{"compound": "Mg7GeN6", "space_group": "Ibam", "method": "DFT (PBE)", "atomic volume [Å^3/atom]": 12.1}